Q: What does hybrid DFT (HSE06) give for a neutral Au-on-In antisite in Au2InAl3 (space group P-4m2) (24-atom cell, from the pure elements) (remark: doubtful: it includes the strain energy of another functional's geometry)?
A: The defect formation energy is 0.39 eV.

Task: estimate the DFT-PBEsol result for a neutral nickel monovacancy (V(Ni)) in CoNi₂AgAl₄ (space group P4/mmm) (32-atom supercell, referenced to the pure elements).
Answer: defect formation energy 1.32 eV

Q: What does PET-OMAD-S (machine-learned potential) give for a neutral silicon monovacancy (V(Si)) (site 1 of 3) in Ca₄Au₅Si₃ (space group Cm) (36-atom supercell, referenced to the pure elements)?
A: The defect formation energy is 1.52 eV.

Q: What does DFT-PBEsol give for neutral interstitial hydrogen (Hᵢ) in SnTiF₆ (space group C2/c) (48-atom supercell, referenced to the pure elements)?
A: The defect formation energy is 0.70 eV.

Task: estimate the DFT (LDA) result for neutral antisite mercury on the selenium sublattice (Hg(Se)) (site 2 of 3) in Hg₂Zn₃Se₅ (space group Cm) (30-atom supercell, referenced to the pure elements) (remark: doubtful: it includes the strain energy of another functional's geometry).
Answer: defect formation energy 2.23 eV

Task: estimate the DFT-PBEsol result for a neutral Au vacancy (next to 1 Au and 6 Sn) in Au6CuInSn8 (space group P-3m1) (48-atom cell, from the pure elements) (remark: doubtful).
Answer: defect formation energy 0.89 eV

Q: What does DFT-PBEsol give for a neutral tin monovacancy (V(Sn)) (site 3 of 3) in Sn₅Ge₁₁ (space group P-4m2) (32-atom supercell, Sn-rich conditions) (remark: doubtful)?
A: The defect formation energy is 1.52 eV.

Task: estimate the MS-B86bl result for a neutral S vacancy (site 3 of 3) in Ba2HgS3 (space group Pnma) (48-atom cell, from the pure elements) (remark: doubtful: it includes the strain energy of another functional's geometry).
Answer: defect formation energy 1.40 eV

Q: What does DFT-PBEsol give for a neutral carbon monovacancy (v(C)) in Ti₂VC (space group P6₃/mmc) (32-atom supercell, referenced to the pure elements) (remark: doubtful: the cells may differ in a second way, such as a distortion that only some of them made, so their differences needn't come from the stated change)?
A: The defect formation energy is 1.84 eV.

Task: estimate the PET-OMat-S (machine-learned potential) result for neutral antisite chromium on the indium sublattice (Cr(In)) (6-fold site) in CrIn₂Se₄ (space group Imma) (28-atom supercell, referenced to the pure elements).
Answer: defect formation energy -0.05 eV

Task: estimate the r²SCAN+D3(BJ)-ATM result for neutral antisite tantalum on the lanthanum sublattice (Ta(La)) in Sr₂LaTaO₆ (space group P2₁/c) (40-atom supercell, referenced to the pure elements) (remark: doubtful: it includes the strain energy of another functional's geometry).
Answer: defect formation energy 4.19 eV

Q: What does DFT (r2SCAN) give for a neutral C interstitial in LaCoBC (space group P4/nmm) (32-atom cell, from the pure elements)?
A: The defect formation energy is -0.44 eV.

Q: What does MACE-MPA-0 (machine-learned potential) give for a neutral Si vacancy in Ti3Cr2Si3 (space group P63/mcm) (32-atom cell, from the pure elements)?
A: The defect formation energy is 3.33 eV.

Q: What does r²SCAN+SOC give for neutral interstitial fluorine (Fᵢ) in HgZn₃Te₄ (space group Pmm2) (32-atom supercell, referenced to the pure elements) (remark: doubtful: it includes the strain energy of another functional's geometry)?
A: The defect formation energy is -2.11 eV.

Q: What does MACE-MPA-0 (machine-learned potential) give for neutral antisite iridium on the indium sublattice (Ir(In)) in HfIrIn (space group P-62m) (27-atom supercell, referenced to the pure elements)?
A: The defect formation energy is 0.02 eV.

Task: estimate the PET-OMat-S (machine-learned potential) result for neutral interstitial nitrogen (Nᵢ) in W₂Ir₃Zn (space group P4/mmm) (24-atom supercell, referenced to the pure elements).
Answer: defect formation energy 0.93 eV

Task: estimate the PBEsol+D3(BJ) result for a neutral As interstitial in Pb4AsI5 (space group P-1) (30-atom cell, from the pure elements) (remark: doubtful: it includes the strain energy of another functional's geometry).
Answer: defect formation energy 0.79 eV

Q: What does PET-OMat-S (machine-learned potential) give for neutral interstitial nitrogen (Nᵢ) in Y₅Si₃ (space group I4/mcm) (32-atom supercell, Y-rich conditions)?
A: The defect formation energy is -2.75 eV.

Q: What does PET-OMAD-S (machine-learned potential) give for a neutral ruthenium monovacancy (V(Ru)) in Nb₂MoRu (space group Fm-3m) (32-atom supercell, referenced to the pure elements)?
A: The defect formation energy is 2.93 eV.

Task: estimate the MACE-MPA-0 (machine-learned potential) result for a neutral tin monovacancy (V(Sn)) (site 2 of 6) in La₂Sn₅ (space group P2/m) (28-atom supercell, La-rich conditions).
Answer: defect formation energy 0.03 eV

Task: estimate the hybrid DFT (HSE06) result for a neutral H interstitial in In2Ga5As6Sb (space group Cm) (42-atom cell, from the pure elements) (remark: doubtful: it includes the strain energy of another functional's geometry).
Answer: defect formation energy 1.93 eV

Q: What does PET-OMat-S (machine-learned potential) give for a neutral aluminum monovacancy (V(Al)) (site 5 of 9) in Pt₄NiCuAl₉ (space group P1) (45-atom supercell, referenced to the pure elements)?
A: The defect formation energy is 2.29 eV.

Task: estimate the DFT (r2SCAN) result for a neutral calcium monovacancy (V(Ca)) in CaCuF₆ (space group R-3) (32-atom supercell, referenced to the pure elements).
Answer: defect formation energy 13.77 eV

Task: estimate the DFT (r2SCAN) result for a neutral Cu vacancy (6-fold site) in Y3Cu7Zn2 (space group C2/m) (36-atom cell, from the pure elements).
Answer: defect formation energy 1.65 eV